Calculated properties

[MACE-MPA-0+D3(BJ) (machine-learned potential)] BaSrZrTiO₆ in I-4, tetragonal: Hill-averaged shear modulus GH = 80.77 GPa, E_VRH = 207.4 GPa, maximum phonon frequency at Γ (simulation cell) = 783.0 1/cm, Poisson's ratio from the Hill-averaged bulk and shear moduli = 0.284, longitudinal wave velocity of the polycrystalline aggregate = 6.890 km s⁻¹, isotropic aggregate VS = 3.784 km s⁻¹
[PET-OMat-S (machine-learned potential)] Hf₃Nb₂C₂N₃ in Imm2, orthorhombic: Hill-averaged shear modulus GH = 146.0 GPa, E_VRH = 368.9 GPa, maximum phonon frequency at Γ (simulation cell) = 625.8 1/cm, Poisson's ratio from the Hill-averaged bulk and shear moduli = 0.263, longitudinal wave velocity of the polycrystalline aggregate = 6.373 km s⁻¹, isotropic aggregate VS = 3.614 km s⁻¹
[PET-OMat-S (machine-learned potential)] AgCrSeTe in R3m, rhombohedral: Hill-averaged shear modulus GH = 18.81 GPa, E_VRH = 50.63 GPa, elastic modulus C11 = 77.02 GPa, elastic modulus C12 = 32.61 GPa, elastic modulus C13 = 42.48 GPa, elastic modulus C33 = 116.1 GPa
[PET-OMAD-S (machine-learned potential)] HfWVC₃ in P3m1, trigonal: Hill-averaged shear modulus GH = 177.5 GPa, E_VRH = 442.1 GPa, elastic modulus C11 = 516.0 GPa, elastic modulus C12 = 163.3 GPa, elastic modulus C13 = 192.1 GPa, elastic modulus C33 = 478.3 GPa
[MACE-MPA-0 (machine-learned potential)] TaSiC2 in P63mc: Hill-averaged shear modulus GH = 55.68 GPa, E_VRH = 150.0 GPa, elastic modulus C11 = 267.3 GPa, elastic modulus C12 = 115.3 GPa, elastic modulus C13 = 117.5 GPa, elastic modulus C33 = 234.5 GPa
[PET-OMat-S (machine-learned potential)] Cs₃K₃ZnSe₄ in P6₃mc, hexagonal: Hill-averaged shear modulus GH = 6.78 GPa, E_VRH = 17.77 GPa, elastic modulus C11 = 27.96 GPa, elastic modulus C12 = 13.53 GPa, elastic modulus C13 = 10.68 GPa, elastic modulus C33 = 19.23 GPa
[DFT-PBEsol] CsKAs₂F₁₂ in P-1, triclinic: Hill-averaged shear modulus GH = 4.58 GPa, E_VRH = 11.84 GPa
[PET-OMat-S (machine-learned potential)] W₃MoN₄ in Pmn2₁, orthorhombic: Hill-averaged shear modulus GH = 135.1 GPa, E_VRH = 359.8 GPa, Poisson's ratio from the Hill-averaged bulk and shear moduli = 0.332, longitudinal wave velocity of the polycrystalline aggregate = 6.155 km s⁻¹, isotropic aggregate VS = 3.088 km s⁻¹, Debye characteristic temperature from elastic data = 473.8 K
[DFT-PBEsol] RuNiGeSi in P2₁, monoclinic: Hill-averaged shear modulus GH = 90.23 GPa, E_VRH = 235.9 GPa, Poisson's ratio from the Hill-averaged bulk and shear moduli = 0.307
[MACE-MPA-0+D3(BJ) (machine-learned potential)] ZrSn₂S₃Se₃ in Cm, monoclinic: Hill-averaged shear modulus GH = 18.20 GPa, E_VRH = 45.38 GPa, Poisson's ratio from the Hill-averaged bulk and shear moduli = 0.246
[MACE-MPA-0 (machine-learned potential)] ZrTaNbN₃ in Cm, monoclinic: Hill-averaged shear modulus GH = 158.2 GPa, E_VRH = 405.6 GPa, maximum phonon frequency at Γ (simulation cell) = 627.6 1/cm, Poisson's ratio from the Hill-averaged bulk and shear moduli = 0.282, longitudinal wave velocity of the polycrystalline aggregate = 7.209 km s⁻¹, isotropic aggregate VS = 3.972 km s⁻¹
[PET-OMat-S (machine-learned potential)] NaLiY₂S₄ in C2/m, monoclinic: Hill-averaged shear modulus GH = 27.86 GPa, E_VRH = 69.42 GPa, Poisson's ratio from the Hill-averaged bulk and shear moduli = 0.246